Calculated properties

We ran DFT-PBE on AgAuCu3Al5 (#8) (-1% equibiaxial strain in (100)) and found that its longest distance from Al to its first shell of neighbours is 3.189 Å and its strain normal to the (100) plane is 0.781 %.

We ran DFT-PBE on Al4PAs3 (#38) and found that its longest distance from Al to its first shell of neighbours is 2.487 Å.

When Ga5AlAs6 (#8) (-1.5% equibiaxial strain in (001)) is calculated with DFT-PBE, the longest distance from Al to its first shell of neighbours is 2.480 Å and the strain normal to the (001) plane is 0.711 %.

We ran DFT-PBEsol on In2AlAsSb2 (F222) (-3% biaxial strain in the (001) plane) and found that its longest distance from Al to its first shell of neighbours is 2.986 Å and its strain normal to the (001) plane is 2.414 %.

When Ga3Al3NAs5 (#6) (uniaxially strained by -2.4% along [001]) is calculated with DFT-PBEsol, the longest distance from Al to its first shell of neighbours is 2.408 Å and the mean transverse strain is 0.672 %.

When aluminum hydride (AlH3) (#58) (-1.5% equibiaxial strain in (010)) is calculated with DFT-PBEsol, the longest distance from Al to its first shell of neighbours is 1.773 Å and the strain normal to the (010) plane is 0.809 %.

We ran DFT-PBE on Cu3Al5 (Pm) (+1% uniaxial strain along [100]) and found that its longest distance from Al to its first shell of neighbours is 2.945 Å and its mean transverse strain is -0.301 %.

When Sc4Al3N7 (#71) (-1.2% equibiaxial strain in (001)) is calculated with DFT-PBEsol, the longest distance from Al to its first shell of neighbours is 2.158 Å and the strain normal to the (001) plane is 0.534 %.

We ran PBE+D3(BJ) on Al2Se2ClBr (#25) (-1.2% equibiaxial strain in (001)) and found that its longest distance from Al to its first shell of neighbours is 2.566 Å and its strain normal to the (001) plane is 0.894 %.

When InAlO3 (#8) (+1.6% equibiaxial strain in (010)) is calculated with DFT-PBEsol, the longest distance from Al to its first shell of neighbours is 2.046 Å and the strain normal to the (010) plane is -0.755 %.

When YInGa2Al2P6 (#8) (-0.8% equibiaxial strain in (010)) is calculated with DFT-PBEsol, the longest distance from Al to its first shell of neighbours is 2.455 Å and the strain normal to the (010) plane is 0.621 %.

We ran DFT-PBEsol on Ga2AlPAs2 (#6) (+2% equibiaxial strain in (001)) and found that its longest distance from Al to its first shell of neighbours is 2.466 Å and its strain normal to the (001) plane is -0.966 %.

We ran DFT-PBE on Ga2AlSb3 (Imm2) (+3% uniaxial strain along [100]) and found that its longest distance from Al to its first shell of neighbours is 2.723 Å and its mean transverse strain is -0.664 %.

We ran DFT-PBEsol on Ga2ScAlO6 (#1) and found that its longest distance from Al to its first shell of neighbours is 2.099 Å.

When CsAlSiO4 (#33) is calculated with DFT-PBEsol, the longest distance from Al to its first shell of neighbours is 1.770 Å.

We ran DFT-PBEsol on Al4PSb2As (#25) (at 8 gigapascals) and found that its longest distance from Al to its first shell of neighbours is 2.548 Å and its change in volume is -9.546 %.

When In3Al3As2Sb4 (Cm) (+1.5% uniaxial strain along [001]) is calculated with DFT-PBE, the longest distance from Al to its first shell of neighbours is 2.798 Å and the mean transverse strain is -0.401 %.

We ran DFT-PBEsol on mullite-type Bi2Al4O9 (+2% equibiaxial strain in (001)) and found that its longest distance from Al to its first shell of neighbours is 1.981 Å and its strain normal to the (001) plane is -0.928 %.

When monoclinic aluminum niobate (uniaxially strained by +0.5% along [100]) is calculated with DFT-PBE, the longest distance from Al to its first shell of neighbours is 1.990 Å and the mean transverse strain is -0.144 %.

When Ga5AlN3Sb3 (#6) (+1% equibiaxial strain in (010)) is calculated with DFT-PBE, the longest distance from Al to its first shell of neighbours is 1.975 Å.

We ran DFT-PBEsol on ScCu2AlO4 (#12) (+1.5% equibiaxial strain in (001)) and found that its longest distance from Al to its first shell of neighbours is 1.983 Å and its strain normal to the (001) plane is -1.266 %.

When Cu2Al3 (Immm) (+1.6% uniaxial strain along [100]) is calculated with DFT-PBEsol, the longest distance from Al to its first shell of neighbours is 2.824 Å and the mean transverse strain is -0.656 %.

When h-TiAl2 is calculated with DFT-PBE, the longest distance from Al to its first shell of neighbours is 2.902 Å.

When La2YAl3O9 (#65) (+1.6% equibiaxial strain in (001)) is calculated with DFT-PBE, the longest distance from Al to its first shell of neighbours is 1.942 Å and the strain normal to the (001) plane is -1.118 %.

When Ga3Al3P5As (#25) is calculated with DFT-PBE, the longest distance from Al to its first shell of neighbours is 2.464 Å.

When Al4PAs2Sb (#25) (uniaxially strained by -0.5% along [001]) is calculated with DFT-PBEsol, the longest distance from Al to its first shell of neighbours is 2.610 Å and the mean transverse strain is 0.169 %.

We ran DFT-r2SCAN on WRuCuAl (#47) and found that its longest distance from Al to its first shell of neighbours is 3.066 Å.

We ran rev-vdW-DF2 on AlB5P6 (#38) (at 3 gigapascals) and found that its longest distance from Al to its first shell of neighbours is 2.163 Å and its change in volume is -8.474 %.

We ran DFT-PBEsol on InAl3P2As2 (#25) (+3% equibiaxial strain in (010)) and found that its longest distance from Al to its first shell of neighbours is 2.507 Å and its strain normal to the (010) plane is -1.753 %.

When In2Al2N3As (Cm) (-1.2% uniaxial strain along [010]) is calculated with DFT-PBEsol, the longest distance from Al to its first shell of neighbours is 2.022 Å and the mean transverse strain is 0.391 %.

We ran DFT-PBEsol on Ga3Al5N8 (#8) (-1% equibiaxial strain in (001)) and found that its longest distance from Al to its first shell of neighbours is 1.902 Å and its strain normal to the (001) plane is 0.684 %.

When ScIn4AlN6 (#8) (uniaxially strained by +2% along [100]) is calculated with DFT-PBE, the longest distance from Al to its first shell of neighbours is 2.000 Å and the mean transverse strain is -0.618 %.